Simulation summary

Task: estimate the r²SCAN result for PdSn (Pnma) (r2SCAN structure, axes b < a < c).
Answer: mean Fermi velocity 9.55 ×10⁵ m/s

Task: estimate the HSE06 result for MoRhP (Pnma) (r2SCAN structure, axes b < a < c).
Answer: mean Fermi velocity 3.27 ×10⁵ m/s

Q: What does HSE06 give for cubic ScRh3C (Pm-3m, No. 221) (r2SCAN-relaxed structure) (remark: its Fermi surface is small, so slight doping could change this greatly)?
A: The mean Fermi velocity is 3.59 ×10⁵ m/s.

Q: What does r²SCAN give for monoclinic Nb7As4 (C2/m, No. 12) (r²SCAN geometry, b < c < a setting)?
A: The mean Fermi velocity is 3.09 ×10⁵ m/s.

Task: estimate the HSE06 result for orthorhombic NaAuIn2 (Cmcm, No. 63) (r²SCAN geometry, a < c < b setting).
Answer: mean Fermi velocity 9.54 ×10⁵ m/s

Task: estimate the r2SCAN+SOC result for La2MgNi2 (P4/mbm) (r2SCAN structure).
Answer: mean Fermi velocity 3.74 ×10⁵ m/s

Task: estimate the LAK result for rhombohedral Mg2Ni3P (R-3m, No. 166) (r2SCAN-relaxed structure).
Answer: mean Fermi velocity 5.30 ×10⁵ m/s

Task: estimate the HSE06 result for pyrite-type RhTe2 (r2SCAN-relaxed structure).
Answer: mean Fermi velocity 5.58 ×10⁵ m/s

Q: What does r²SCAN give for orthorhombic K2Cu5Te5 (Cmcm, No. 63) (crystal structure from r²SCAN, cell edges a, b, c in order of increasing length) (remark: without dispersion, so weakly bound layers or chains may lie too far apart)?
A: The mean Fermi velocity is 5.33 ×10⁵ m/s.

Task: estimate the PBEsol result for tetragonal YNi4As2 (P42/mnm, No. 136) (r2SCAN-relaxed structure).
Answer: mean Fermi velocity 2.71 ×10⁵ m/s

Q: What does LAK give for orthorhombic HfGe2 (Cmcm, No. 63) (after r2SCAN structural relaxation, unit cell with c < a < b)?
A: The mean Fermi velocity is 6.99 ×10⁵ m/s.

Q: What does PBEsol give for tetragonal Pt5SnP (P4/mmm, No. 123) (r2SCAN-relaxed structure) (remark: the lattice has imaginary phonons at 295 K in one or more functionals)?
A: The mean Fermi velocity is 5.60 ×10⁵ m/s.